Calculated properties

antiperovskite Mg3NSb (-0.8% equibiaxial strain in (001)) was studied in PBEsol on HSE06 bands with spin–orbit coupling, where its electron mobility averaged over all directions at 300 K equals 434.9 cm²/(V s), its mean μe in the strained plane at 300 K equals 456.3 cm²/(V s), its μe,⊥(300 K) along the strain-plane normal equals 392.1 cm²/(V s), its 300 K hole mobility μp, avg. over crystal directions equals 241.9 cm²/(V s), its average μh in the strain plane at 300 K equals 278.5 cm²/(V s) and its hole mobility perpendicular to the strained plane at 300 K equals 168.8 cm²/(V s).

KMgAgTe2 (I-4m2) was studied in PBEsol on HSE06 bands with spin–orbit coupling, where its electron mobility averaged over all directions at 300 K equals 188.7 cm²/(V s), its 300 K electron mobility parallel to the basal plane equals 190.5 cm²/(V s) and its electron mobility along the c axis at 300 K equals 185.1 cm²/(V s).

Within PBEsol on HSE06 bands with spin–orbit coupling, wurtzite SiGe (P63mc) (at 1.5 GPa) is found to have an electron mobility averaged over all directions at 300 K of 455.6 cm²/(V s), a 300 K electron mobility parallel to the basal plane of 609.6 cm²/(V s) and an electron mobility along the c axis at 300 K of 147.7 cm²/(V s).

SrZnSbH (P3m1) was studied in PBEsol on HSE06 bands with spin–orbit coupling, where its electron mobility averaged over all directions at 300 K equals 190.1 cm²/(V s), its 300 K electron mobility parallel to the basal plane equals 238.2 cm²/(V s), its electron mobility along the c axis at 300 K equals 93.90 cm²/(V s), its 300 K hole mobility μp, avg. over crystal directions equals 388.3 cm²/(V s), its basal-plane hole mobility at 300 K equals 530.1 cm²/(V s) and its c-axis μp at 300 K equals 104.6 cm²/(V s).

Within PBEsol on HSE06 bands with spin–orbit coupling, Sc2InN3 (Immm) (+1% [100] uniaxial strain) is found to have an electron mobility averaged over all directions at 300 K of 302.5 cm²/(V s), a μe along the stress axis at 300 K of 328.0 cm²/(V s), an electron mobility μe at 300 K averaged over directions normal to the stress axis of 289.7 cm²/(V s), a 300 K hole mobility μp, avg. over crystal directions of 144.4 cm²/(V s), a longitudinal hole mobility μh (along the stress, T = 300 K) of 112.7 cm²/(V s) and a 300 K mobility of holes averaged over directions perpendicular to the stress of 160.3 cm²/(V s).

Li3YP2 (P-3m1) was studied in PBEsol on HSE06 bands with spin–orbit coupling, where its electron mobility averaged over all directions at 300 K equals 157.3 cm²/(V s), its 300 K electron mobility parallel to the basal plane equals 172.8 cm²/(V s), its electron mobility along the c axis at 300 K equals 126.2 cm²/(V s), its 300 K hole mobility μp, avg. over crystal directions equals 134.0 cm²/(V s), its basal-plane hole mobility at 300 K equals 67.62 cm²/(V s) and its c-axis μp at 300 K equals 266.8 cm²/(V s).

AgAlSe2 (P3m1) was studied in PBEsol on HSE06 bands with spin–orbit coupling, where its electron mobility averaged over all directions at 300 K equals 277.0 cm²/(V s), its 300 K electron mobility parallel to the basal plane equals 247.2 cm²/(V s), its electron mobility along the c axis at 300 K equals 336.6 cm²/(V s), its mean μe in the strained plane at 300 K equals 247.2 cm²/(V s), its μe,⊥(300 K) along the strain-plane normal equals 336.6 cm²/(V s) and its 300 K hole mobility μp, avg. over crystal directions equals 16.45 cm²/(V s).

GeSi3 (Pmma) (+1% uniaxial strain along [100]) was studied in PBEsol on HSE06 bands with spin–orbit coupling (remark: doubtful), where its electron mobility averaged over all directions at 300 K equals 958.8 cm²/(V s), its μe along the stress axis at 300 K equals 1792 cm²/(V s), its electron mobility μe at 300 K averaged over directions normal to the stress axis equals 542.4 cm²/(V s), its 300 K hole mobility μp, avg. over crystal directions equals 1053 cm²/(V s), its longitudinal hole mobility μh (along the stress, T = 300 K) equals 662.6 cm²/(V s) and its 300 K mobility of holes averaged over directions perpendicular to the stress equals 1248 cm²/(V s).

Within PBEsol on HSE06 bands with spin–orbit coupling, BSi2P (I-42d) (+2.4% [100] uniaxial strain) (remark: doubtful) is found to have an electron mobility averaged over all directions at 300 K of 877.0 cm²/(V s), a μe along the stress axis at 300 K of 1260 cm²/(V s), an electron mobility μe at 300 K averaged over directions normal to the stress axis of 685.3 cm²/(V s), a 300 K hole mobility μp, avg. over crystal directions of 1175 cm²/(V s), a longitudinal hole mobility μh (along the stress, T = 300 K) of 1170 cm²/(V s) and a 300 K mobility of holes averaged over directions perpendicular to the stress of 1178 cm²/(V s).

AlSb (F-43m) was studied in PBEsol on HSE06 bands with spin–orbit coupling, where its electron mobility averaged over all directions at 300 K equals 362.5 cm²/(V s), its mean μe in the strained plane at 300 K equals 362.5 cm²/(V s), its μe,⊥(300 K) along the strain-plane normal equals 362.5 cm²/(V s), its 300 K hole mobility μp, avg. over crystal directions equals 501.6 cm²/(V s), its average μh in the strain plane at 300 K equals 501.6 cm²/(V s) and its hole mobility perpendicular to the strained plane at 300 K equals 501.6 cm²/(V s). Experimentally, AlSb (F-43m) has an electron mobility of 200 cm²/(V s) (cubic, 300 K) and a hole mobility of 400 cm²/(V s) (zincblende, 298 K).

Within PBEsol on HSE06 bands with spin–orbit coupling, ZnSiN2 (R3m) (2.5 GPa) is found to have an electron mobility averaged over all directions at 300 K of 802.3 cm²/(V s), a 300 K electron mobility parallel to the basal plane of 941.0 cm²/(V s), an electron mobility along the c axis at 300 K of 524.9 cm²/(V s), a 300 K hole mobility μp, avg. over crystal directions of 53.64 cm²/(V s) and a basal-plane hole mobility at 300 K of 74.30 cm²/(V s).

MgGeSe2 (R-3m) was studied in PBEsol on HSE06 bands with spin–orbit coupling, where its electron mobility averaged over all directions at 300 K equals 133.6 cm²/(V s), its 300 K electron mobility parallel to the basal plane equals 128.8 cm²/(V s), its electron mobility along the c axis at 300 K equals 143.2 cm²/(V s), its 300 K hole mobility μp, avg. over crystal directions equals 42.57 cm²/(V s), its basal-plane hole mobility at 300 K equals 33.12 cm²/(V s) and its c-axis μp at 300 K equals 61.46 cm²/(V s).

Within PBEsol on HSE06 bands with spin–orbit coupling, Zn2SeTe (P3m1) is found to have an electron mobility averaged over all directions at 300 K of 711.3 cm²/(V s), a 300 K electron mobility parallel to the basal plane of 679.4 cm²/(V s), an electron mobility along the c axis at 300 K of 775.3 cm²/(V s), a 300 K hole mobility μp, avg. over crystal directions of 150.2 cm²/(V s), a basal-plane hole mobility at 300 K of 203.8 cm²/(V s) and a c-axis μp at 300 K of 43.16 cm²/(V s).

Within PBEsol on HSE06 bands with spin–orbit coupling, α-BeO is found to have an electron mobility averaged over all directions at 300 K of 455.9 cm²/(V s), a 300 K electron mobility parallel to the basal plane of 448.1 cm²/(V s), an electron mobility along the c axis at 300 K of 471.6 cm²/(V s), a μe along the stress axis at 300 K of 448.1 cm²/(V s) and an electron mobility μe at 300 K averaged over directions normal to the stress axis of 459.9 cm²/(V s).

AuGeP (R3m) was studied in PBEsol on HSE06 bands with spin–orbit coupling (remark: doubtful), where its electron mobility averaged over all directions at 300 K equals 2125 cm²/(V s), its 300 K electron mobility parallel to the basal plane equals 1784 cm²/(V s), its electron mobility along the c axis at 300 K equals 2808 cm²/(V s), its 300 K hole mobility μp, avg. over crystal directions equals 750.4 cm²/(V s), its basal-plane hole mobility at 300 K equals 912.2 cm²/(V s) and its c-axis μp at 300 K equals 426.7 cm²/(V s).

Within PBEsol on HSE06 bands with spin–orbit coupling, GaAl2BP4 (Pmm2) (1.5 GPa) (remark: doubtful) is found to have an electron mobility averaged over all directions at 300 K of 427.7 cm²/(V s).

ordered Sc0.25Ga0.25Al0.5N (P-42m) (-1.5% [001] uniaxial strain) was studied in PBEsol on HSE06 bands with spin–orbit coupling, where its electron mobility averaged over all directions at 300 K equals 379.5 cm²/(V s), its μe along the stress axis at 300 K equals 364.8 cm²/(V s) and its electron mobility μe at 300 K averaged over directions normal to the stress axis equals 386.9 cm²/(V s).

RbMgAgTe2 (I-4m2) was studied in PBEsol on HSE06 bands with spin–orbit coupling, where its electron mobility averaged over all directions at 300 K equals 203.1 cm²/(V s), its 300 K electron mobility parallel to the basal plane equals 207.3 cm²/(V s) and its electron mobility along the c axis at 300 K equals 194.4 cm²/(V s).

Within PBEsol on HSE06 bands with spin–orbit coupling, Sc3InN4 (Cmmm) is found to have an electron mobility averaged over all directions at 300 K of 375.8 cm²/(V s), a mean μe in the strained plane at 300 K of 305.4 cm²/(V s), a μe,⊥(300 K) along the strain-plane normal of 516.4 cm²/(V s), a 300 K hole mobility μp, avg. over crystal directions of 89.99 cm²/(V s), an average μh in the strain plane at 300 K of 95.81 cm²/(V s) and a hole mobility perpendicular to the strained plane at 300 K of 78.35 cm²/(V s).

Within PBEsol on HSE06 bands with spin–orbit coupling, AlTe (R-3m) (+1.5% biaxial strain in the (0001) plane) is found to have an electron mobility averaged over all directions at 300 K of 87.10 cm²/(V s), a mean μe in the strained plane at 300 K of 86.56 cm²/(V s), a μe,⊥(300 K) along the strain-plane normal of 88.19 cm²/(V s), a 300 K hole mobility μp, avg. over crystal directions of 222.9 cm²/(V s), an average μh in the strain plane at 300 K of 111.6 cm²/(V s) and a hole mobility perpendicular to the strained plane at 300 K of 445.5 cm²/(V s).

ordered BaSe0.5Te0.5 (R-3m) was studied in PBEsol on HSE06 bands with spin–orbit coupling, where its electron mobility averaged over all directions at 300 K equals 44.31 cm²/(V s), its 300 K electron mobility parallel to the basal plane equals 44.52 cm²/(V s) and its electron mobility along the c axis at 300 K equals 43.90 cm²/(V s).

ScInAl2N4 (P2/m) (+2% biaxial strain in the (001) plane) was studied in PBEsol on HSE06 bands with spin–orbit coupling, where its electron mobility averaged over all directions at 300 K equals 124.1 cm²/(V s), its mean μe in the strained plane at 300 K equals 124.6 cm²/(V s), its μe,⊥(300 K) along the strain-plane normal equals 123.1 cm²/(V s), its 300 K hole mobility μp, avg. over crystal directions equals 70.69 cm²/(V s), its average μh in the strain plane at 300 K equals 31.17 cm²/(V s) and its hole mobility perpendicular to the strained plane at 300 K equals 149.7 cm²/(V s).

Within PBEsol on HSE06 bands with spin–orbit coupling, AgBS2 (I-42d) (-1% biaxial strain in the (001) plane) is found to have an electron mobility averaged over all directions at 300 K of 288.3 cm²/(V s), a mean μe in the strained plane at 300 K of 273.6 cm²/(V s), a μe,⊥(300 K) along the strain-plane normal of 317.7 cm²/(V s), a 300 K hole mobility μp, avg. over crystal directions of 48.28 cm²/(V s), an average μh in the strain plane at 300 K of 56.10 cm²/(V s) and a hole mobility perpendicular to the strained plane at 300 K of 32.65 cm²/(V s).

wurtzite BeSe (P63mc) was studied in PBEsol on HSE06 bands with spin–orbit coupling (remark: doubtful), where its electron mobility averaged over all directions at 300 K equals 491.6 cm²/(V s), its 300 K electron mobility parallel to the basal plane equals 400.8 cm²/(V s) and its electron mobility along the c axis at 300 K equals 673.2 cm²/(V s).